Formula; Symmetry; Functional; Result
HfZrN2; P4/mmm; HSE06; computed energy band gap 0.00 eV
Sr2ScMoO6; C2/m; r²SCAN+U; "scandium 3d occupation number per atom 1.3; band center ε_3d − E_VBM of occupied Sc states -4.05 eV; molybdenum 4d occupation number per atom 3.5; band center ε_4d − E_VBM of occupied Mo states -5.00 eV; oxygen 2p occupation number per atom 5.1; band center ε_2p − E_VBM of occupied O states -3.53 eV"
Ba3CoN2F; P4/mmm; r2SCAN; B0 64 GPa
NiCrTe4; C2/m; r²SCAN+rVV10; "tellurium 5p occupation number per atom 4.2; occupied Te 5p band centre relative to EF -3.03 eV"